formula  case  functional  remark  Eth (thermochemical, 0 K) [eV]
electron-induced heterolytic cleavage HCN → CH⁻ + N⁺ in the gas phase  parent molecule: hydrogen cyanide  ωB97M-V//ωB97X-D3(BJ)  not checked against measurements  22.94
gas-phase ion-pair formation e⁻ + HNEt2 → NEt2⁺ (rearranged) + H⁻ + e⁻  parent molecule: diethylamine  ωB97M-V//ωB97X-D3(BJ)  not checked against measurements  8.26